First-principles data

Q: What does DFT-r2SCAN give for a self-supporting film (orientation (111), thickness 3.07 nm) of cubic Al3Sc in Pm-3m (13 atomic layers, with 3.5 F atoms/nm² adsorbed in an ordered layer on the top face, 300 K, current along [10-1], by projection on atomic spheres)?
A: The fraction of the ballistic conductance carried by the adsorbed F atoms is 0.5 %, the G_layer/G_total (ballistic, layer 1 from the top, Al/Sc) is 8.6 %, the G_layer/G_total (ballistic, layer 2 from the top, Al/Sc) is 8.5 %, the G_layer/G_total (ballistic, layer 3 from the top, Al/Sc) is 7.1 %, the G_layer/G_total (ballistic, layer 4 from the top, Al/Sc) is 7.3 % and the G_layer/G_total (ballistic, layer 5 from the top, Al/Sc) is 8.1 %.

Q: What does RPBE give for Ta substituting for Al at the (211) twin boundary in θ-CuAl2 (one solute atom per 0.74 nm²) (remark: not checked against measurements)?
A: The segregation energy at the most stable site, relative to a substitutional site in bulk CuAl2 (negative = favorable segregation) is -0.60 eV.

Task: estimate the HISS result for the Ge_Al-V_N associate in w-AlN (net spin 1 μB at charge -1 and 0 μB at charge -2, in a metastable form at charge -2) (remark: one charge is never the lowest (negative U)).
Answer: mass-weighted atomic displacement between the relaxed -1 and -2 charge states 3.56 amu^½ Å and peak atomic displacement for the -1/-2 charge-state pair 0.32 Å

Task: estimate the DFT-r2SCAN result for a Sc_Ni center in trigonal Ni2Al3 in P-3m1 (rich limits set by the pure elements or spontaneous vacancies, ignoring other compounds) (remark: not checked against measurements; may not be converged with the cell's size).
Answer: solution energy of Sc under Ni-rich conditions, relative to bulk Sc 3.46 eV and solution energy of Sc under Al-rich conditions, relative to bulk Sc 1.86 eV

Q: What does HSE06 ΔSCF on r²SCAN+rVV10 geometries give for a C atom (bonded to 2 H, C and S) of intact adsorbed EtSH on hexagonal La2O3 with a bare (0001) surface (coverage 0.83 per nm²) (remark: not checked against measurements; at best metastable, as a reacted form is lower; a little less sure, as it converged slowly)?
A: The core-level C 1s binding-energy shift relative to C bonded to 2 H, C and S in gaseous EtSH is -0.84 eV.

Task: estimate the DFT-r2SCAN result for migration of the Sn_Nb–V_Nb pair in cubic Nb in Im-3m (path: the lowest for long-range travel) (remark: a rival form or path lies close; an unconfirmed saddle; the same calculation in PBEsol missed its lab check).
Answer: ΔVm (> 0 if the migration barrier rises under compression) 0.5 Å3, biaxial strain sensitivity of the activation energy for migration, (110) plane, tension positive, signed minimum over orientations -77 meV/%, rate of change of the diffusion barrier with equibiaxial tensile strain in the (110) plane, highest value over orientations 52 meV/%, minimum strain derivative of the migration barrier over orientations, uniaxial stress along [100] (tensile strain positive) -23 meV/% and upper limit over orientations of the slope of hopping barrier versus tensile strain, uniaxial loading along [100] 9 meV/%

Task: estimate the RPBE//rev-vdW-DF2 result for the reaction TiCp2* → Ti(cyclo[CCHCHCHCH])(Cp)* + H* on Si-terminated TiSi(210) (axes b < c < a) (remark: this method puts whole depositions too far uphill; the surface itself rearranges; an adsorbate's ring lies on the surface, and has nearly left its metal).
Answer: reaction energy for separately adsorbed reactants and products -0.15 eV

Task: estimate the HSE06 ΔSCF result for a Ga atom (bonded to 3 N at 1.95 to 2.00 Å; 1.9 Å from the defect's centre; 4.1 Å into the GaN from the interface at the N face (000-1) of GaN) at an N vacancy (charge 0; spin moment 1 μB; 3.6 Å into the GaN from the interface at the N face (000-1) of GaN) in a stack of pseudomorphic Al0.25Ga0.75N on GaN(0001) (remark: atoms' shifts narrowly missed their lab check; one small model of the interface; the alloy is an ordered stand-in; the mean of any spin-split line; includes a move of the unpaired electrons, which photoemission may not show).
Answer: Ga 2p core-level shift relative to the same atom in the defect-free structure -0.21 eV

Q: What does RPBE//rev-vdW-DF2 give for Ni(CO)* on NiSi2(111) (Si-terminated) with 15.6 Ni per nm² pre-adsorbed (1.15 nm² cell) (remark: the same calculation in rev-vdW-DF2 missed its lab check on clean surfaces)?
A: The formation energy ΔEf with respect to solid nickel and gaseous CH4, H2O and H2 is 1.62 eV and the coverage-induced change in adsorption energy from the clean surface (positive if weaker) is 0.56 eV.

Task: estimate the RPBE//rev-vdW-DF2 result for Hacac(ads) on Rh(100) (Hacac: acetylacetone (enol)) (remark: the same calculation in rev-vdW-DF2 missed its lab check).
Answer: adsorbate binding energy (negative = attractive) -0.25 eV and formation energy referenced to gas-phase CH4, H2O and H2 5.87 eV

Task: estimate the r²SCAN+rVV10 result for the etch step (*N)3Si(NH2) + HF(g) + H2O(g) → (*N)2SiF(NH2) + *NH + H2O(g) (HF breaking the Si-N back bond, with H2O as the proton's relay) on β-Si3N4(10-10) with surface group densities of 4.5 nm⁻² for NH2 and 4.5 nm⁻² for NH (1.32 nm² cell).
Answer: Δμ⊥ per cell (outward positive, post-step minus pre-step surface, any gas product gone) -0.12 e Å

Q: What does HISS give for V_O in low-density a-InGaZnO4 (4.75 g/cm³) (168-atom sample no. 7, Fermi level at the conduction band minimum, against ½O2) (remark: a learned potential made the glass; not checked against measurements)?
A: The formation energy at the most stable site in charge state 0 is 2.59 eV.